First-principles data

crystal, space group, theory, result
Ba2 Cu1 S6 Ta1, P-3m1, r2SCAN meta-GGA, free-carrier plasma frequency 1.38 eV; r.m.s. Fermi speed 2.39 ×10⁵ m/s; interconnect figure of merit ρλ 66.9 ×10⁻¹⁶ Ω m²; lowest free-carrier plasma energy 0.86 eV; highest plasma frequency ω_p in any direction 1.57 eV; resistivity scaling figure of merit ρλ for the best axis 53.0 ×10⁻¹⁶ Ω m²
Fe3 Ti5, P4/mmm, r2SCAN meta-GGA, V/N 14 A^3/atom
Au3 Sn1 Sr2, Pmm2, r2SCAN meta-GGA, L* value 73; a* (CIELAB colour) 6; b* (CIELAB color) 0.00; CIELAB chroma C* 6
C29H35NO6, P1, r²SCAN+rVV10, energy above the convex hull 164 meV/atom; cohesive energy E_c 4.83 eV per atom; density 1.30 g/cm³
Pd13 Si2, P-1, r2SCAN meta-GGA, distance between the nearest palladium and silicon atoms 2.34 angstrom; Pd–Pd nearest-neighbor distance 2.65 angstrom
Cr1 Mn4 Ti5, P4/mmm, r2SCAN meta-GGA, cohesive energy E_c 4.06 eV per atom; density 6.07 g/cm³
Cd1 F12 Fr2 Zn3, R-3m, r2SCAN meta-GGA, density of states at the Fermi level with spin-orbit coupling 0.23 per eV per atom
As2 Se2 Te1, C2/m, r²SCAN+rVV10, average Bader volume of As 19.9 Å3; average Bader volume of Te 34.7 Å3; average Bader volume of Se 27.9 Å3
La2Co2Ge2C, C2/m, r2SCAN meta-GGA, occupation n_5d per La atom 2.1; occupation n_4f per La atom 0.2; E_F-referenced center of mass of the occupied La 4f partial DOS -1.96 eV; occupation n_3d per Co atom 7.8; E_F-referenced center of mass of the occupied Co 3d partial DOS -2.39 eV; occupation n_4s per Ge atom 1.4
Cs1 Li6 O6 Ta1, R-3m, r²SCAN shifted to the HSE06 gap, "E_onset (direct absorption, α = 1/μm) 6.43 eV; calculated absorption edge offset above E_g 0.44 eV; E_onset (direct absorption, α = 10/μm) 6.56 eV; optical absorption coefficient for vertical transitions at a wavelength of 589 nm 0.00 per μm; ideal solar cell efficiency η (thickness L = 0.5 μm, direct absorption) 0.0 %"
Ag1 Sn2 Sr1 Zn1, I-4m2, r2SCAN meta-GGA, absorption cross section per unit volume of a small sphere in water from 400 to 700 nm 12 μm²/μm³; absorption cross section per unit volume of a small sphere in water from 700 to 1350 nm 7.5 μm²/μm³
Rb2TlInF6, R-3, r2SCAN meta-GGA, V/N 20 A^3/atom
BaSnSi3O9, P-6c2, HSE06 hybrid DFT, calculated minimum direct energy gap 6.02 eV; calculated energy gap including spin-orbit interaction 5.80 eV; calculated minimum vertical band gap in the presence of SOC 6.02 eV
C20H19N, P-1, HSE06 hybrid DFT, calculated minimum direct energy gap 4.01 eV; calculated energy gap including spin-orbit interaction 3.99 eV
Cl4 K1 Tm1, C2/c, r²SCAN+rVV10, average Bader volume of K 22.4 Å3; average Bader volume of Tm 13.8 Å3; average Bader volume of Cl 34.9 Å3
Al3 Co1 Nb2, P6_3/mmc, r2SCAN meta-GGA, compression modulus 163 GPa
Ce1 Na1 Te2, R-3m, r²SCAN+rVV10, occupied Te 5p band center relative to the valence band maximum -2.14 eV
Hf4Rh2In5, P2/m, r2SCAN meta-GGA, ε_2^inter(0.5 eV) 62; ε_2^inter(0.75 eV) 46; ε_2^inter(1 eV) 40; ε_2^inter(1.25 eV) 32; ε_2^inter(1.5 eV) 29; ε_2^inter(2 eV) 22
Ni1 Ru1, Pmmn, r2SCAN meta-GGA, net magnetic moment μ 0.0 Bohr magnetons per atom
Mg3B7O13F, R3c, r2SCAN meta-GGA, average Bader volume of Mg 5.4 Å3; average Bader volume of B 1.2 Å3; average Bader volume of O 13.3 Å3; average Bader volume of F 18.3 Å3
At4 Na1 Sc1, P2/m, r²SCAN+rVV10, size of the Sc NMR quadrupolar coupling C_Q 10.8 MHz; frequency of the uppermost Sc NQR line 2.30 MHz
La3 Pd1 Pt1 Rh1 Sn3, P-6, r2SCAN meta-GGA, ε_2^inter(3 eV) 14; ε_2^inter(5 eV) 8.8
Ca2FeO4, Pbam, HSE06 hybrid DFT, calculated bandgap energy 0.9 eV
La1 O12 Y7, I2_12_12_1, r2SCAN meta-GGA, compression modulus 144 GPa